With r2SCAN+U, we obtain for ZnNiO2 [R-3m] a hole mass (in the ab plane) of 1.2 m_e and a hole mass (along c) of 6.3 m_e.

With r2SCAN+rVV10, we obtain for C10H10Cl2CoN2O2 [#15] a hole mass (at 13° from c) of 5.0 m_e and a hole mass (at 13° from the normal to the bc plane) of 27 m_e.